La-Ag-Au compound La3AgAu (space group No. 63) / r2SCAN meta-GGA / stiffness matrix element C44: 22.4 GPa / stiffness matrix element C55: 20.8 GPa / stiffness matrix element C66: 22.6 GPa
cesium rubidium manganese chloride Cs2RbMnCl6 (space group No. 139) / r2SCAN+U+rVV10 / net magnetic moment μ: 0.40 Bohr magnetons per atom
La2MgNi9 (space group R3m) / r2SCAN meta-GGA / net magnetic moment μ: 0.17 Bohr magnetons per atom
Ba-Pt-In compound Ba2Pt2In3 (space group No. 12) / r2SCAN meta-GGA / real part of the dielectric constant at a wavelength of 633 nm: -3.9 / imaginary part of the dielectric function at 633 nm: 19
C3H4BrN3O3Pb (space group No. 33) / r2SCAN+rVV10 / VB1–VB2 splitting: 0.00 eV
Tl2Ni(SO4)2·6H2O (space group No. 14) / r2SCAN+U / log-log slope of magnetic moment versus volume: -0.03 / bulk modulus under hydrostatic loading: 29.3 GPa
In-Ga-Bi compound In4GaBi (space group No. 123) / r2SCAN meta-GGA / mean atoms-in-molecules (AIM) basin volume for In: 25.6 Å3 / mean atoms-in-molecules (AIM) basin volume for Ga: 22.8 Å3 / mean atoms-in-molecules (AIM) basin volume for Bi: 31.8 Å3
C24H16O4 (space group No. 5) / r2SCAN+rVV10 / electron band mass: 5.80 m_0
C12H11BrO2 (space group No. 4) / r2SCAN+rVV10 / V_zz at the Br nucleus: 73.1 ×10²¹ V/m² / η_Q(Br): 0.09 / absolute value of the nuclear quadrupole coupling constant of bromine: 546 MHz / maximum bromine nuclear quadrupole resonance (NQR) frequency: 273 MHz
magnesium manganese sulfide MgMn5S8 (space group No. 119) / r2SCAN meta-GGA / DOS at E_F: 0.31 per eV per atom
U-Rh-Sn compound U2Rh2Sn (space group No. 127) / r2SCAN meta-GGA / U 6d electron count per atom (filled states): 2.7 / occupied U 6d band center relative to the Fermi level: -2.93 eV / U 5f electron count per atom (filled states): 2.9 / occupied U 5f band center relative to the Fermi level: -0.89 eV / Rh 4d electron count per atom (filled states): 8.2 / occupied Rh 4d band center relative to the Fermi level: -3.05 eV
Ca-Ni-Zn compound Ca8Ni2Zn (space group No. 8) / r2SCAN meta-GGA / calcium 3d density of states at the Fermi energy per eV per calcium atom: 0.56 / nickel 3d density of states at the Fermi energy per eV per nickel atom: 0.27 / zinc 3d density of states at the Fermi energy per eV per zinc atom: 0.004